Simulation summary

With DFT-r2SCAN, we obtain for hexagonal YMgIr [P-62m] a CIE L* of 80, a color coordinate a* of 1, a CIELAB yellow-blue coordinate b* of 0.00 and a CIE 1976 a,b chroma of 1. Calculations on CdAl2SiO6 [C2/c] with DFT-r2SCAN yield a density of states effective mass for electrons of 0.46 mₑ, an effective density of states in the conduction band at room temperature of 7.8e+18 cm⁻³, an energy separation between the two lowest conduction bands of 2.13 eV, a mh of 14 mₑ, a hole DOS effective mass of 16 mₑ and an effective DOS Nv (T = 300 K) of 1.6e+21 cm⁻³. With r²SCAN+rVV10, we obtain for trigonal ordered MnSe1.5S0.5 [P-3m1] a ΔHf of -0.7 eV/atom. With DFT-r2SCAN, we obtain for monoclinic CaBi3O(PO4)3 [P21/m] an oxygen 2p occupation number per atom of 5.1 and a centroid of the occupied O 2p PDOS (E_VBM = 0) of -3.64 eV. With DFT-r2SCAN, we obtain for orthorhombic TaPdPt [Ama2] a magnitude of CQ(Pd) of 80.4 MHz and a max. NQR freq. (Pd) of 24.1 MHz. With r²SCAN+U, we obtain for ZnCrF6 [R-3] an effective DOS Nv (T = 300 K) of 9.1e+20 cm⁻³, an E(VB) − E(VB−1) in the spin channel of the valence-band maximum of 0.00 eV and a magnitude of the VBM offset between spin channels of 1.01 eV. Calculations on the 119Sn Mössbauer spectrum of CaIrSn [P4/nmm] with DFT-r2SCAN yield a δIS (Sn, rel. to CaSnO3 or SnO2) of 1.67 mm/s, a quadrupole splitting (QS) at the Sn site of 0.30 mm/s, an electric field gradient (EFG) Vzz at tin nuclei of -3.67 ×10²¹ V/m² and an electric field gradient asymmetry η at the tin nucleus of 0.00. Calculations on tetragonal Fr2KMnF6 [I4/mmm] with r²SCAN+U yield a magnetic moment of 0.4 Bohr magnetons per atom.